DFT results

Formula, System, Theory, Minimum bond length from adsorbed-species hydrogen to surface scandium [Å], r(H–H) within the adsorbate [Å]
H2 adsorbed on Al/Sc-terminated Al3Sc(111) precovered with 4.3 N(CH3)2 per nm², 1.16 nm² cell, rev-vdW-DF2, 2.15, 0.80